{"compound": "sodium indium tungsten oxide (NaInW2O8)", "space_group": "P2/c, No. 13", "method": "r2SCAN+rVV10", "incompressibility [GPa]": 100}
{"compound": "Sm-Mg-Pt compound SmMgPt", "space_group": "P-62m, No. 189", "method": "r²SCAN", "incompressibility [GPa]": 87}
{"compound": "magnesium chromium fluoride (MgCr2F12)", "space_group": "P-1, No. 2", "method": "r2SCAN+U+rVV10", "incompressibility [GPa]": 26}
{"compound": "Hf4C2O", "space_group": "C2/m, No. 12", "method": "r²SCAN", "incompressibility [GPa]": 193}